Calculated properties

trigonal NpLi2Rb3Cl9 (space group P-3m1, no. 164) by r²SCAN+U -> ΔEf -2.17 eV/atom